monoclinic ZrHfO4 [P2_1, #4], W-for-Hf substitution (WHf), alloy with ordered site occupancies / DD-RSH-CAM / distance from the W atom to its nearest neighbour, O (charge -1): 2.07 Å / displacement of the W atom from the lattice site (charge -1): 0.29 Å / distance from the W atom to its nearest neighbour, O (charge -3): 2.04 Å / displacement of the W atom from the lattice site (charge -3): 0.66 Å / distance from the W atom to its nearest neighbour, O (charge -4): 2.01 Å / displacement of the W atom from the lattice site (charge -4): 0.75 Å